{"formula": "Cu2ZnSiS2Se2", "sg": "Fmm2", "xc": "r²SCAN", "heat of formation [eV/atom]": -0.58}
{"formula": "Pb2GeSi5", "sg": "P3m1", "xc": "r²SCAN", "heat of formation [eV/atom]": 0.32}